Computed values

* palladium telluride (Pd5Te6) (No. 12): DFT (r2SCAN) n(Pd 4d) per atom summed over filled states 9.2, Pd 4d-band center vs. EF (occupied states) -3.16 eV, n(Te 5s) per atom summed over filled states 1.8, Te 5s-band center vs. EF (occupied states) -11.64 eV, n(Te 5p) per atom summed over filled states 4.1, Te 5p-band center vs. EF (occupied states) -3.39 eV
* intermetallic Ir2PdZn9 (No. 123): DFT (r2SCAN) n(Ir 5d) per atom summed over filled states 8.6, Ir 5d-band center vs. EF (occupied states) -2.72 eV, n(Pd 4d) per atom summed over filled states 9.6, Pd 4d-band center vs. EF (occupied states) -3.51 eV, n(Zn 3d) per atom summed over filled states 10, Zn 3d-band center vs. EF (occupied states) -7.77 eV